Simulation summary

Within r2SCAN meta-GGA, Y8C3OSe4 (R-3m) is found to have a net spin moment of 0.0 μ_B/atom. Ni3ZnSi4As (C2/c) was studied in r2SCAN meta-GGA, where its net spin moment equals 0.0 μ_B/atom. Na6HgTe3 (P4/nmm) was studied in r2SCAN+rVV10, where its net spin moment equals 0.0 μ_B/atom. Within r2SCAN meta-GGA, YbGaAlSe2S2 (P4) is found to have a net spin moment of 0.0 μ_B/atom. Dy2Ru2Sn (Immm) was studied in r2SCAN meta-GGA (remark: 4f moments left out), where its net spin moment equals 0.0 μ_B/atom. Within r2SCAN+U+rVV10, Ba17Ti14O44(O2) (Immm) is found to have a net spin moment of 0.0 μ_B/atom. LaNiZn (Pnma) was studied in r2SCAN meta-GGA, where its net spin moment equals 0.0 μ_B/atom. Within LAK, Mg7Be8Al2Si15P32 (P-4) is found to have a net spin moment of 0.0 μ_B/atom. Within r2SCAN meta-GGA, LiSr3PaN4 (Pnna) is found to have a net spin moment of 0.0 μ_B/atom. Zn5Al18O32 (Cmm2) was studied in HSE06 hybrid DFT, where its net spin moment equals 0.0 μ_B/atom. Within DFT (PBEsol), K2Pt8P (Amm2) is found to have a net spin moment of 0.0 μ_B/atom. LuCdZn2As3 (P-3m1) was studied in r2SCAN meta-GGA, where its net spin moment equals 0.0 μ_B/atom. TaNb2C2HS (P-3m1) was studied in r2SCAN meta-GGA, where its net spin moment equals 0.0 μ_B/atom. Ag2MnGaSe4 (I-4) was studied in r2SCAN+rVV10, where its net spin moment equals 0.5 μ_B/atom. Hf3NiPt2AlSnSb (Imm2) was studied in r2SCAN meta-GGA, where its net spin moment equals 0.0 μ_B/atom. Ti17Ta3PtAu11C16 (P-3m1) was studied in r2SCAN meta-GGA, where its net spin moment equals 0.0 μ_B/atom. Within DFT (PBEsol), CeNiCu (Pnma) is found to have a net spin moment of 0.0 μ_B/atom. Within r2SCAN meta-GGA, Sc5CoGa2 (Pbam) (remark: the magnetic order is undecided) is found to have a net spin moment of 0.0 μ_B/atom. Within r2SCAN meta-GGA, TlCrGeSeS3 (P-1) is found to have a net spin moment of 0.0 μ_B/atom. Ag3Mg6ZnAl2Te12 (I-42m) was studied in r2SCAN meta-GGA, where its net spin moment equals 0.0 μ_B/atom. V3(PO4)2 (Cmce) was studied in r2SCAN+U, where its net spin moment equals 0.0 μ_B/atom. Within HSEsol, Sr4Th3Sn2As8 (P-3m1) is found to have a net spin moment of 0.0 μ_B/atom. Within r2SCAN meta-GGA, VRhGa2 (P4/nmm) is found to have a net spin moment of 0.0 μ_B/atom. Nd2Ti2O7 pyrochlore was studied in r2SCAN+U (remark: 4f moments left out), where its net spin moment equals 0.0 μ_B/atom.